First-principles data

Calculations on anyuiite (AuPb2) with r2SCAN yield an occupied Au d-band width (central 80% of states) of 2.44 eV. With r²SCAN+rVV10, we obtain for Mo2TcO8 (C2/m) a density ρ of 4.77 g/cm3 and a cohesive energy of 5.72 eV per atom. With r²SCAN+rVV10, we obtain for U2O5 (#55) a site magnetic moment (max.) of 0.88 μ_B, a magnetic polarization J of 0.00 T and an energy by which FM order is favored over the best competing order of -12.4 meV per magnetic atom. Calculations on K5AgP2 (#166) with r²SCAN+rVV10 yield a net magnetic moment μ of 0.00 μB per atom.